Simulation summary

r2SCAN + SOC run on AlFe2 (space group Immm) finished: MAE/V = 0.46 MJ/m³, magnetocrystalline anisotropy (MCA) = 0.054 meV per magnetic atom, magnetic anisotropy field H_K = 0.75 T, hardness parameter κ = 0.49, upper limit of the energy product = 476 kJ/m³, total spin magnetisation (μ₀M_spin) = 1.55 T
r²SCAN run on Mn5B3 (space group I4/mcm) finished: unscreened plasma frequency = 2.86 eV, root-mean-square Fermi velocity = 2.65 ×10⁵ m/s, ρ_0 × λ = 17.7 ×10⁻¹⁶ Ω m², ω_p,min = 2.56 eV, maximum plasma frequency = 3.38 eV, ρλ product along the best axis = 13.3 ×10⁻¹⁶ Ω m²
r²SCAN run on Ti4Rh7Ge6 (space group Im-3m) finished: cell volume per atom = 15 Å^3/atom
r²SCAN run on Zn2PdZr (space group P2_1/m) finished: L* value = 79, a* = -2, b* (CIELAB color) = 3, C* = 3
r2SCAN+rVV10 run on As2Te3O11 (space group P-1) finished: elastic modulus c44 = 28.4 GPa, elastic modulus c55 = 24.6 GPa, elastic modulus c66 = 20.3 GPa, elastic modulus c14 = 2.9 GPa, elastic modulus c15 = -13.2 GPa, elastic modulus c16 = -1.4 GPa
r²SCAN run on MgCuBaF7 (space group P2_1/c) finished: hole band mass in a direction inclined at 3° to [100] = 3.9 m0
r2SCAN+U run on Ni3Mn2V(PO4)6 (space group R3) finished: minimum phosphorus–oxygen bond distance d_min = 1.49 Å, minimum vanadium–oxygen bond distance d_min = 1.78 Å, minimum nickel–oxygen bond distance d_min = 1.92 Å, minimum manganese–oxygen bond distance d_min = 2.07 Å
r²SCAN run on CuCaAs2O7 (space group P2_1/c) finished: hole effective mass along [010] = 14 m0, hole eff. mass (2° from c) = 15 m0
r²SCAN run on YRh6Ga5 (space group Cmmm) finished: density of electronic states at ε_F = 0.34 per eV per atom
r2SCAN + SOC run on C11H19N4O4P (space group P-1) finished: spin-orbit-induced spin splitting in the valence band = 0.00 meV, spin-splitting parameter α of the valence band = 0.00 eV Å, spin-orbit-induced spin splitting in the conduction band = 0.00 meV, conduction band spin splitting parameter α_c = 0.00 eV Å
r²SCAN run on In6Ag4Ca (space group I-42m) finished: volume-specific absorption cross-section σ_abs/V of a small sphere in H₂O (400–700 nm) = 13 μm²/μm³, volume-specific absorption cross-section σ_abs/V of a small sphere in H₂O (700–1350 nm) = 3.0 μm²/μm³
r²SCAN run on Ni4MgCa2Sb3 (space group P-4m2) finished: orbital-resolved DOS at E_F for Ca 3d (eV⁻¹ per Ca atom) = 0.35, orbital-resolved DOS at E_F for Ni 3d (eV⁻¹ per Ni atom) = 0.59, orbital-resolved DOS at E_F for Sb 5s (eV⁻¹ per Sb atom) = 0.029, orbital-resolved DOS at E_F for Sb 5p (eV⁻¹ per Sb atom) = 0.40
r2SCAN+rVV10 run on Rb3La2BiSe6 (space group C2/m) finished: Rb 4p orbital occupancy per atom = 6.0, barycentre of the filled part of the Rb 4p band referenced to the valence band edge E_v = -10.16 eV, La 5d orbital occupancy per atom = 1.7, La 4f orbital occupancy per atom = 0.2, barycentre of the filled part of the La 4f band referenced to the valence band edge E_v = -0.56 eV, Bi 6s orbital occupancy per atom = 2.0
r2SCAN+rVV10 run on C8H8N2O3 (space group P-1) finished: elastic modulus c11 = 25.8 GPa, elastic modulus c12 = 14.6 GPa, elastic modulus c13 = 17.6 GPa, elastic modulus c22 = 22.6 GPa, elastic modulus c23 = 13.9 GPa, elastic modulus c33 = 41.0 GPa
HSE run on Na3Tl3FeBr8 (space group C2/m) finished: calculated minimum direct band gap = 3.59 eV, calculated electronic band gap E_g with SOC included = 3.44 eV
r2SCAN+rVV10 run on CsAu3S2 (space group P-3m1) finished: in-plane (ab) hole effective mass = 0.45 m0, m_h* along c = 1.4 m0
r²SCAN run on Al8Ir2Fe (space group Immm) finished: mean Bader charge on iron atoms = -1.67 e, mean Bader charge on iridium atoms = -5.28 e, mean Bader charge on aluminum atoms = 1.53 e
r2SCAN+U+rVV10 shifted to the HSE06 gap run on K3MnCl5 (space group I4/mcm) finished: static refractive index n(0) = 1.63, electronic dielectric constant = 2.67, 589 nm refractive index = 1.65, optical anisotropy Δn in the long-wavelength limit = 0.011, birefringence at a wavelength of 589 nm = 0.012, Abbe number = 45
r²SCAN run on InPt4La (space group F-43m) (remark: metallic, and in good metals electrons carry most of the heat) finished: κ_e at room temperature (Wiedemann–Franz, PBEsol+SOC) = 8.4 W/m·K, Pugh ratio (K/G) = 3.26, longitudinal sound velocity = 3.90 km/s, S-wave velocity V_S = 1.82 km/s, average acoustic velocity = 2.05 km/s, Debye temperature T_D = 228 K, minimal lattice thermal conductivity (k_min) = 0.59 W/m·K
r²SCAN run on PdMgDy (space group P-62m) finished: orbital-resolved DOS at E_F for Dy 5d (eV⁻¹ per Dy atom) = 1.37, orbital-resolved DOS at E_F for Pd 4d (eV⁻¹ per Pd atom) = 0.15
r²SCAN run on Ca3Sr2Ge4 (space group P2_1/c) finished: unscreened plasma frequency = 1.43 eV, root-mean-square Fermi velocity = 1.61 ×10⁵ m/s, ρ_0 × λ = 44.5 ×10⁻¹⁶ Ω m², ω_p,min = 1.09 eV, maximum plasma frequency = 1.63 eV, ρλ product along the best axis = 36.6 ×10⁻¹⁶ Ω m²
r²SCAN run on RuP3O9 (space group P2_1/c) finished: Ru 4d orbital occupancy per atom = 6.2, barycentre of the filled part of the Ru 4d band referenced to the valence band edge E_v = -2.35 eV, P 3p orbital occupancy per atom = 1.0, barycentre of the filled part of the P 3p band referenced to the valence band edge E_v = -7.89 eV, O 2p orbital occupancy per atom = 4.8, barycentre of the filled part of the O 2p band referenced to the valence band edge E_v = -5.57 eV
r²SCAN run on Rh3VLa2As4 (space group P-4m2) finished: B_0 = 128 GPa
r²SCAN run on AuTaZr (space group P4/nmm) finished: unscreened plasma frequency = 4.30 eV, root-mean-square Fermi velocity = 4.09 ×10⁵ m/s, ρ_0 × λ = 11.4 ×10⁻¹⁶ Ω m², ω_p,min = 3.28 eV, maximum plasma frequency = 4.73 eV, ρλ product along the best axis = 9.31 ×10⁻¹⁶ Ω m²